Calculated properties

crystal & theory & remark & ΔrE for separately adsorbed species [eV] \\
\hline
Cu(C2H4)* → Cu* + C2H4* on the Cu(111) surface & RPBE//rev-vdW-DF2 & this method puts whole depositions too far uphill & 0.86 \\